Simulation summary

Calculations on a Ga vacancy near the interface of Al2O3 on GaN(0001) (4.2 Å into the GaN from interface 2, the N face, (000-1), of GaN against Al2O3, at a site bonded to 4 N, Fermi level at the VBM of GaN, against α-Ga) with r2SCAN meta-GGA (remark: one site in one model; the defect moves or rebonds away from this site; not converged with the cell's size; an unsure charge correction; not checked against measurements) yield a formation energy, charge state +4 of 6.83 eV.
With r2SCAN+rVV10//rev-vdW-DF2, we obtain for an adlayer of NO on Si-terminated TaSi2(10-12) (1.53 nm² cell) (remark: not checked against measurements; the surface itself rearranges; at best metastable in rev-vdW-DF2) an integral adsorption energy per adsorbate at 9.2 nm⁻² (negative if bound) of -2.22 eV.
With B2GP-PLYP-D3(BJ)//ωB97X-D3(BJ), we obtain for gaseous ZrCp(NMe2)2⁻ (singlet, anion of: (cyclopentadienyl)bis(dimethylamido)zirconium) (remark: a ground state's spin is unsure; more diffuse functions might bind the anion more; the ion is at best metastable) a ΔE(singlet → triplet) excluding zero-point energy of 0.27 eV.
Calculations on an O atom (bonded to 3 In and 1 Zn; to 2 In and 2 Zn without the defect; 2.27 Å from the defect) at an O vacancy (charge 0; the missing O was bonded to 2 In and 2 Zn; nearest metals In at 1.4 Å, Zn at 1.8 Å, In at 2.4 Å, Zn at 2.8 Å and In at 3.8 Å) in glassy InGaZnO₄ with HSE06 on r2SCAN geometries (remark: such values missed their lab check; a learned potential made the glass) yield a ¹⁷O NMR quadrupolar coupling parameter C_Q of -3.86 MHz.